PBEsol gives LiCdPSe₄ in I4̄ a theoretical minimum direct band gap of 2.024 eV.